- orthorhombic Cu2SiTe3 (Cmc21, no. 36), H_{i} defect: the study of a defect (r²SCAN, against HSE06's band edges) ΔH_f of the defect at E_F = E_VBM + E_g/2 in its most favorable growth limit 1.18 eV
- rhombohedral Zr2Sc4CsN7 (R-3m, no. 166): r2SCAN E_form -1.84 eV per atom
- orthorhombic CdNaKTe2 (Pnma, no. 62): r²SCAN+rVV10 cell volume per atom 32.6 Å^3/atom
- trigonal HgMg11B18O39 (P3m1, no. 156): r2SCAN E_form -2.69 eV per atom